DFT results

| Compound | Symmetry | System | Method | Result |
|---|---|---|---|---|
| InTe | - | 2D sheet, double layer, interlayer rotation 180°, Te at the In top site | DFT-HSE06 | computed bandgap energy 1.6 eV |
| Bi₄O₄TeS | P4/mmm | 1/1 superlattice | DFT-PBE | density of states N(E) averaged over approximately E_F ± 0.4 eV 0.049 states/eV per atom |
| InS | - | 2D sheet, bilayer, 0° twist, S atop In | PBE+D3 | electron affinity χ 4.7 eV |
| AlGaIn₂As₄ | Pmm2 | - | DFT (LDA) | computed bandgap energy 0.3 eV |